Simulation summary

HSE06 under pressure (with r²SCAN's cells and pressures) run on cubic FeS2 finished: dE_g/d(ln V) (HSE06) = 3.00 eV, derivative of the minimum direct HSE06 bandgap with respect to ln V = 3.00 eV
r²SCAN+rVV10 run on CsFe2TeSe2 (space group Cmcm) finished: formation energy per atom = -0.72 eV atom⁻¹
r²SCAN run on MnFe4Se4 (space group P-43m) finished: calculated band-gap energy = 0.43 eV
r²SCANh run on K2MnCl5 (space group P4/mmm) finished: volume = 28.9 Å3/atom
r²SCAN+U run on BiNbO4 (space group Cc) finished: ρ_calc = 7.18 g/cm³, energy relative to competing phases = 14 meV per atom; vs expt.: BiNbO4 (phase not stated): density 7.297 g/cm³ (from XRD lattice parameters)
r²SCAN run on Ba3Mg2(CO3)4(C2O4) (space group P-1) finished: formation energy per atom = -2.22 eV atom⁻¹
r²SCAN run on KCuAsO4 (space group Cc) finished: net magnetization = 0.14 μB/atom
GGA-PBE run on MnAl3O6 (space group P-1) finished: volume = 10.2 Å3/atom
r²SCAN run on NiPtAl4 (space group I41/amd) finished: net magnetization = 0.00 μB/atom
DD-r²SCANH with spin-orbit coupling run on Y(CO3)(OH)·H2O (space group P21) finished: calculated band-gap energy = 9.39 eV
r²SCAN run on CsTaSe3 (space group P63mc) finished: volume = 31.7 Å3/atom
DD-r²SCANH run on matteuccite (NaHSO4·H2O) finished: calculated band-gap energy = 10.66 eV
r²SCAN run on YScF6 (space group Fm-3m) finished: volume = 18.4 Å3/atom
r²SCAN+U run on CoMn2F6 (space group P-31m) finished: formation energy per atom = -2.71 eV atom⁻¹
r²SCAN+rVV10 run on BaZrSe3 (space group Pm-3m) finished: net magnetization = 0.00 μB/atom
r²SCAN run on SrEu(CO3)2 (space group P3m1) (remark: the magnetic order is undecided) finished: maximum magnetic moment on an individual atom = 6.79 μB, volume magnetization μ0M = 0.63 T, E(lowest non-FM order) − E(FM) = 0.0 meV per magnetic atom